Calculations on Na6Cd2O8 (space group R3m, No. 160) with derived from G0W0 from HSE06 yield a G₀W₀ quasiparticle gap opening relative to HSE06 of 1.51 eV.
Calculations on Sn9Ni3Co9Zr8Sc (space group P31m, No. 157) with r²SCAN yield a bulk modulus B of 127 GPa.
With r²SCAN, we obtain for AlScLa2O6 (space group P21/c, No. 14) a net spin moment of 0.00 μB/atom.
Calculations on β-CdAg2I4 (space group I-42m, No. 121) with r2SCAN+rVV10 yield a net spin moment of 0.00 μB/atom.
With r²SCAN, we obtain for TiSiTe3 (space group P-1, No. 2) a shear modulus G of 13 GPa and a modulus of elasticity of 33 GPa.
With r2SCAN+rVV10, we obtain for GaNi3As3 (space group Pm, No. 6) a density of 7.38 g/cc, an E_hull (compound itself excluded from the hull) of 51 meV/atom, a cohesive energy (E_coh) of 4.15 eV atom⁻¹ and a DOS(EF) of 0.42 per eV per atom.
Calculations on SnSi (space group F-43m, No. 216) with r²SCAN yield a net spin moment of 0.00 μB/atom.
Calculations on RePdP2 (space group Pmc21) with r2SCAN+rVV10 yield a net spin moment of 0.00 μB/atom.
Calculations on Li3O (space group Pmmn, No. 59) with r²SCAN yield an atomic volume of 11.6 Å³ per atom.
With r2SCAN+rVV10, we obtain for a rock salt SnTe(111) slab a surface energy γ of 0.39 J/m².
With r2SCAN+U, we obtain for CoAgCaF6 (space group P212121, No. 19) a heat of formation of -2.63 eV atom⁻¹.
With r2SCAN+rVV10, we obtain for MgAl2Se4 (space group R-3m) an atomic volume of 23.9 Å³ per atom.
With r²SCAN, we obtain for the (101) surface of FePtSi (space group Pnma) a surface energy γ of 1.72 J/m².
Calculations on Ba4As2Te (space group Pnma, No. 62) with r2SCAN+rVV10 yield a heat of formation of -1.57 eV atom⁻¹.
With r²SCAN, we obtain for IrFe7Nb8Sb8 (space group Imm2, No. 44) a density of 8.97 g/cc, an E_hull (compound itself excluded from the hull) of 226 meV/atom, a cohesive energy (E_coh) of 4.72 eV atom⁻¹ and a DOS(EF) of 0.25 per eV per atom.
Calculations on InZn2AsN4 (space group I-42m, No. 121) with r²SCAN yield a net spin moment of 0.00 μB/atom.
With r²SCAN, we obtain for NiFeAcGe2 (space group I-4m2, No. 119) a shear modulus G of 46 GPa and a modulus of elasticity of 118 GPa.
With r²SCAN, we obtain for a Li4AsN3(103) slab (space group Ibca, No. 73) (remark: may be polar) a surface energy γ of 1.18 J/m².
Calculations on WFe2O6 (space group P-31m, No. 162) with r²SCAN yield a shear modulus G of 125 GPa and a modulus of elasticity of 320 GPa.
Calculations on Co2Ge3S8 (space group P-4, No. 81) with r²SCAN yield a bulk modulus B of 38 GPa.
Calculations on Sn2ZnCdSb4 (space group I-4, No. 82) with r2SCAN+rVV10 yield a net spin moment of 0.00 μB/atom.
Calculations on a Pt2Ni5(31-1) slab (space group C2/m, No. 12) with r²SCAN yield a work function Φ of 4.96 eV.
With r2SCAN+U, we obtain for FeCmO3 (space group R3c, No. 161) a bulk modulus B of 156 GPa.
With r²SCAN, we obtain for TaInO (space group P1, No. 1) a density of 9.99 g/cc, a cohesive energy (E_coh) of 5.82 eV atom⁻¹ and a DOS(EF) of 0.32 per eV per atom.